First-principles data

Task: estimate the GGA-PBEsol result for a (001)-oriented surface of Ni₉Ge [P4/m].
Answer: surface energy 2.48 J/m2

Q: What does r²SCAN give for V₉InSn₂ [Cmcm]?
A: The theoretical band gap is 0.00 eV.

Task: estimate the r²SCAN result for Nb₂Be₁₇ [I4/mcm].
Answer: net moment 0.00 μB/atom

Q: What does r²SCAN give for ZnAl₃O₅ [P-1]?
A: The density is 4.64 g/cm³, the energy above competing phases is 96 meV/atom, the cohesive energy is 5.81 eV/atom and the states at Fermi level is 0.01 per eV per atom.

Task: estimate the r²SCAN result for Fe₂InIrO₆ [P-3m1].
Answer: density 7.56 g/cm³, energy above competing phases 99 meV/atom and cohesive energy 5.01 eV/atom

Task: estimate the r2SCAN+U result for Ni₂HfO₄ [P4/nmm].
Answer: volume 9.8 Å³/atom

Q: What does r2SCAN+U give for LiCuMg5NiO8 [Immm]?
A: The shear modulus is 120 GPa and the Young's modulus is 290 GPa.

Task: estimate the r2SCAN+rVV10 result for tantalum trisulfide [P2₁/m].
Answer: density 6.37 g/cm³, cohesive energy 5.31 eV/atom and states at Fermi level 0.226 per eV per atom
In the lab, TaS3 (monoclinic, P21/m) shows a density of 6.2 g/cm³ (X-ray diffraction).

Q: What does r²SCAN give for the (010) surface of CsK2CuGe4 [Pnma] (remark: may be polar)?
A: The surface energy is 0.38 J/m2.

Q: What does r²SCAN give for Zn₂InN [P3m1]?
A: The volume is 17.5 Å³/atom.

Q: What does r²SCAN give for CdZnGe₂As₄ [I-4]?
A: The volume is 23.9 Å³/atom.

Q: What does derived from the filling of voids (a learned potential's choice of filling) give for spinel LiV₂O₄ (element: Li)?
A: The capacity on filling it with Li is 149 mAh/g.

Q: What does r²SCAN give for Fe₃Sn₆Ge [C2/m]?
A: The volume is 20.5 Å³/atom.

Q: What does r²SCAN give for a (001)-oriented surface of NdMn₂SnSi [I4mm]?
A: The surface energy is 1.32 J/m2.

Task: estimate the r2SCAN+rVV10 result for CdSnAs [P-3m1].
Answer: volume 29.0 Å³/atom

Q: What does r²SCAN give for CaY₂Fe₃C₆ [Amm2]?
A: The net moment is 0.00 μB/atom.